Calculations on the neutral N self-interstitial in orthorhombic Hf2N2S [Immm, orthorhombic] (25-atom supercell) with PBE0@PBE yield a calculated HOMO-LUMO energy gap ΔE_HL of 1.990 eV, a total magnetic moment per cell of 1 μ_B and a largest atomic spin magnetic moment of 0.178 μ_B.
Calculations on a monoclinic InGaS3(010) slab [Cm, monoclinic] (3.8 Å thick film) with PBEsol yield an electron affinity χ of 4.6 eV.
With PBE+D3(BJ), we obtain for BiSb3Te6 [Pm] a ΔH_f of -0.1 eV/atom.
Calculations on Fe substituting for Al in InAlN2 [P3m1] (under +1.6% of biaxial strain in the (0001) plane (on the ordered crystal's own axes), 1 in 9) with PBEsol (remark: doubtful) yield a ΔE_sub of 3.6 eV.
Calculations on a monoclinic Ti4CN3(010) slab [C2/m, monoclinic] (6.0 Å thick film) with PBEsol yield a calculated VBM–CBM gap of 0.0 eV.
With r2SCAN, we obtain for orthorhombic Nb3MoN4 [Pmm2, orthorhombic] a density of states within about 0.4 eV of the Fermi energy of 0.241 states/eV per atom.
With r2SCAN, we obtain for a neutral Sn-on-Se antisite in Sn2GeSeTe2 [P3m1] (24-atom cell, from the pure elements) (remark: doubtful) a ΔE_f of 1.7 eV.
With PBE+D3(BJ), we obtain for a sheet of ZrSnS4 [P2/m] (2 layers) a cleavage energy of 0.4 J m⁻².
With LDA, we obtain for neutral Cu in an interstitial position in tetragonal ordered ZnS0.5Se0.5 [P-4m2, tetragonal] (32-atom supercell, referenced to the pure elements) (remark: doubtful: it includes the strain energy of another functional's geometry) a ΔE_f of 2.7 eV.
Calculations on a neutral Te monovacancy in hexagonal TiMoSe2Te2 [P-6m2, hexagonal] (24-atom supercell) with rev-vdW-DF2 yield an avg. 1NN radial relaxation around the defect (+ outward, − inward) of 0.294 Å and a maximum atomic displacement in the host lattice of 0.597 Å.
Calculations on GeSi3O8 [P2/m] with HSE06@PBE yield a calculated largest energy gap near the Fermi level of 5.527 eV and a calculated HOMO-LUMO energy gap ΔE_HL of 5.527 eV.
Calculations on a neutral Sn monovacancy (next to 6 Se) in a sheet of Sn3SSe5 (27-atom supercell) with PBEsol (remark: doubtful) yield an E_vac − E_F of 5.9 eV.